Simulation summary

r²SCAN+D3(BJ) gives Hf1 S4 Se2 Sn2 in C2/m, No. 12 (at the lattice parameters of Sn2PtS4Se2) an average nearest-neighbor distance of 2.577 angstrom and a mean bond length between the Hf site and its 6 nearest neighbours of 2.616 angstrom.
r2SCAN predicts that Al8 As4 N3 Sb1 in P3m1, No. 156 (at the lattice parameters of Ga8N3As4Sb) has an average nearest-neighbor distance of 2.171 angstrom.
r2SCAN gives GaLuO3 in R3m (on the lattice of GaInO3) an average nearest-neighbor distance of 2.041 angstrom and a mean bond length between the Lu site and its 4 nearest neighbours of 2.019 angstrom.
HSE06 predicts that magnesium niobate in P-31m, No. 162 (at the lattice parameters of MgV2O6) has an average nearest-neighbor distance of 1.936 angstrom and a mean bond length between the Nb site and its 6 nearest neighbours of 1.925 angstrom.
r2SCAN gives Cd1 Hg4 S2 Se4 Zn1 in Cm, No. 8 ((100) in-plane biaxial strain of +4.5%, no out-of-plane cell relaxation) an average nearest-neighbor distance of 2.587 angstrom, a shortest bond length from S to its first coordination sphere of 2.393 angstrom and a distance from sulfur to the furthest atom in its first coordination sphere of 2.684 angstrom.
r2SCAN predicts that Mo1 Ni2 Ru3 in Amm2, No. 38 (uniaxial ε_[100] = +2%, ε⊥ = 0) has an average nearest-neighbor distance of 2.599 angstrom, a shortest bond length from Mo to its first coordination sphere of 2.570 angstrom and a distance from molybdenum to the furthest atom in its first coordination sphere of 2.736 angstrom.
r2SCAN gives tetragonal TiRh ((001) in-plane biaxial strain of +2%, no out-of-plane cell relaxation) an average nearest-neighbor distance of 2.722 angstrom, a shortest bond length from Ti to its first coordination sphere of 2.722 angstrom and a distance from titanium to the furthest atom in its first coordination sphere of 3.000 angstrom.
HSE06 gives Ag1 Hf1 S4 Sc1 in Imma, No. 74 (uniaxial ε_[010] = -3%, ε⊥ = 0) an average nearest-neighbor distance of 2.493 angstrom, a shortest bond length from Hf to its first coordination sphere of 2.514 angstrom and a distance from hafnium to the furthest atom in its first coordination sphere of 2.544 angstrom.
r2SCAN predicts that Ag1 Au2 Bi2 Ni3 in Amm2, No. 38 (at the lattice parameters of Ni3Au2AgSn2) has an average nearest-neighbor distance of 2.712 angstrom and a mean bond length between the Bi site and its 12 nearest neighbours of 2.849 angstrom.
r2SCAN predicts that Ca2CuF8 in C2/m (+3% biaxial strain in the (010) plane, other dimensions held) has an average nearest-neighbor distance of 1.993 angstrom and a distance from calcium to the furthest atom in its first coordination sphere of 2.544 angstrom.
PBEsol predicts that Ac2 Cd1 O4 in I4/mmm, No. 139 (at the lattice parameters of MgAc2O4) has an average nearest-neighbor distance of 2.169 angstrom and a mean bond length between the Cd site and its 4 nearest neighbours of 1.967 angstrom.
r2SCAN predicts that Pb2V3O8 in C2/m (on the lattice of Pb2Ti3O8) has an average nearest-neighbor distance of 1.959 angstrom and a mean bond length between the V site and its 6 nearest neighbours of 1.959 angstrom.